Computed values

With HSE12s, we obtain for Pd(Rh) (14-fold site) in Sc3RhPt3 (R-3) (on 1 of 4 sublattice sites) an average DOS within approximately ±0.4 eV of the Fermi level of 0.384 states/eV per atom.
With DFT-LDA, we obtain for Ta5Mo (P-3m1) an average DOS within approximately ±0.2 eV of the Fermi level of 1.091 states/eV per atom.
With GGA-PBEsol, we obtain for Sn(P) in Cs3BP2 (C2/c) (on 1 of 8 sublattice sites) a substitutional energy of 2.2 eV.
Calculations on Ga(Au) in LaAu2ZnAl2 (C2/m) (on 1 of 8 sublattice sites) with GAM (remark: doubtful: it includes the strain energy of another functional's geometry) yield a substitutional energy of -0.2 eV.